Computed values

AlAs, Au migration by the interstitial mechanism, zinc-blende, charge +1
functional: CCSD(T) embedded in RPA+
remark: The region's orbitals weren't clearly set apart from the rest in both structures, so the two regions may not be alike
migration energy E_m for 3D transport: 0.32 eV

SrLi₄P₂ (space group R3̄m, no. 166), P vacancy
functional: r2SCAN with HSE06 band edges
remark: further charges may be stable
ZPL of the conduction-band-to-defect transition (initial charge state +2): 1.12 eV
reorganisation energy λ for electron capture by a centre of charge +2: 0.35 eV
mean phonon energy E_ph for capture of an electron by the +2 charge state: 41 meV
Huang–Rhys factor S (lower bound, electron capture, q = +2): 8.7
configuration-coordinate crossing-point barrier for electron capture by the +2 charge state: 0.42 eV
emission peak energy for radiative electron capture in charge state +2: 0.77 eV

In₂Sr₃P₄ (space group Pnnm, no. 58), (100) facet, top layer a half layer of Sr, then In
functional: r2SCAN+rVV10
perpendicular relaxation of the outermost strontium atoms away from the slab's central plane: -0.21 angstrom

PtIrSr₆ (space group Amm2, no. 38)
functional: r2SCAN+rVV10
first-neighbor distance r(Sr–Ir): 3.00 angstrom
first-neighbor distance r(Sr–Pt): 3.05 angstrom